Calculated properties

[LAK on r2SCAN geometries] amorphous oxide with a metal composition of In:Ga:Zn = 4:1:1, metal atom (of those within 4 Å) whose 1s level changes most at interstitial H (charge +1) (remark: such values missed their lab check; a learned potential made the glass; some sites aren't minima in HSE06; some sites include a lasting rearrangement of the glass): size of the quadrupole coupling C_Q of ⁷¹Ga (mean over 4 sites where that is Ga) = 22.4 MHz, size of the quadrupole coupling C_Q of ⁷¹Ga (lowest of 4 sites where that is Ga) = 17.4 MHz, size of the quadrupole coupling C_Q of ⁷¹Ga (highest of 4 sites where that is Ga) = 27.7 MHz, scatter (1σ) of the size of the quadrupole coupling C_Q of ⁷¹Ga (over 4 sites where that is Ga) = 4.4 MHz
[HSE06 on r2SCAN geometries] amorphous In-Ga-Zn oxide (In:Ga:Zn = 2:1:3), metal with a share of the trapped electrons at interstitial H (charge -1; with two electrons trapped on metals) (remark: such values missed their lab check; a learned potential made the glass; some sites may ionize in a larger cell; most sites include a lasting rearrangement of the glass; most sites are probably less stable than at charge +1): size of the quadrupole coupling C_Q of ⁷¹Ga (mean over 5 sites where that is Ga) = 23.9 MHz, size of the quadrupole coupling C_Q of ⁷¹Ga (lowest of 5 sites where that is Ga) = 15.2 MHz, size of the quadrupole coupling C_Q of ⁷¹Ga (highest of 5 sites where that is Ga) = 34.5 MHz, scatter (1σ) of the size of the quadrupole coupling C_Q of ⁷¹Ga (over 5 sites where that is Ga) = 8.5 MHz